First-principles data

A surface F atom (bonded to 2 Hf; 0.2 Å below the adsorbate-free surface's top heavy atom; one of 3 alike) beside intact adsorbed SiMe2(NMe2)2 on fluorinated monoclinic HfO₂(-111) surface (18.3 F/nm²) (adsorbed at a surface density of 0.76 × 10¹⁴ per cm²) was studied in r²SCAN ΔSCF on r²SCAN+rVV10 geometries (remark: its lab check passed, but had no case like this; the surface is metastable, as it has a lower form; a bond of the surface opens), where its F 1s core-level binding energy (CLBE, from the surface's pre-adsorption vacuum level, aligned to one measured peak) equals 692.84 eV.
An F atom (bonded to Si, and to Al of the surface) of intact adsorbed SiMe3F on amorphous Al₂O₃ surface at a coverage of 7.2 OH per nm² (adsorbed at a surface density of 0.90 × 10¹⁴ per cm²) was studied in HSE06 ΔSCF on r²SCAN+rVV10 geometries (remark: its lab check passed, but had no case like this; one small patch, and a learned potential made the glass; the surface is metastable, as it has a lower form), where its F 1s core-level binding energy (CLBE, from the surface's pre-adsorption vacuum level, aligned to one measured peak) equals 692.60 eV.
An F atom (bonded to Ga) of intact adsorbed GaF3 on α-cristobalite SiO2(101) with 4.9 single silanols per nm² (coverage 0.61 per nm²) was studied in r²SCAN ΔSCF on r²SCAN+rVV10 geometries (remark: its lab check passed, but had no case like this), where its F 1s core-level binding energy (CLBE, from the surface's pre-adsorption vacuum level, aligned to one measured peak) equals 690.89 eV.
Within r²SCAN ΔSCF on r²SCAN+rVV10 geometries, an F atom (in F3S; bonded to S; F-S 1.61 Å) of reacted SF6 (split into F3S (on Si) and 3 × F (on Si)) on bare Si(100), with buckled dimers (p(2×2)) (coverage 0.85 per nm²) (remark: its lab check passed, but had no case like this; other products may be lower; less sure, as electrons probably drifted into a level that the hole pulls down) is found to have a F 1s core-level binding energy (CLBE, from the surface's pre-adsorption vacuum level, aligned to one measured peak) of 691.27 eV.